r²SCAN run on Y5Al3 (I4/mcm) finished: absorption cross section per unit volume of a small sphere in water from 400 to 700 nm = 22 μm²/μm³, absorption cross section per unit volume of a small sphere in water from 700 to 1350 nm = 5.8 μm²/μm³
r²SCAN run on Ga₃ZnPt₄Sr₂ (P4̄m2) finished: imaginary part of the interband dielectric function at 0.5 eV = 62, imaginary part of the interband dielectric function at 0.75 eV = 64, imaginary part of the interband dielectric function at 1 eV = 37, imaginary part of the interband dielectric function at 1.25 eV = 25, imaginary part of the interband dielectric function at 1.5 eV = 17, imaginary part of the interband dielectric function at 2 eV = 13